With HSE06@PBE, we obtain for trigonal Al1 As5 Ga5 P1 (P3m1) (uniaxial strain ε = +1% along [11̄00]) a theoretical direct gap Eg,dir of 1.126 eV.
With HSE06@PBE, we obtain for SnMgGe2N4 (Cm) a theoretical Eg of 1.6 eV.
With DFT (PBE), we obtain for RuPd (P4/mmm) (on the lattice of MnPd) a mean density of states in a window of roughly ±0.4 eV centred on EF of 1.475 states/eV per atom.
With DFT (r2SCAN), we obtain for orthorhombic Cr1 K1 Li2 O3 (Pnma) a magnetic moment of 0.4 μB per atom.